DFT results

[rev-vdW-DF2] hydrogenation of the surface acac ligand to Hacac* by NH₃*, leaving NH₂*, on Mo(111), Hacac: acetylacetone (enol), acac: acetylacetonate (remark: this method missed its lab check): activation barrier from the separately adsorbed reactants = 1.11 eV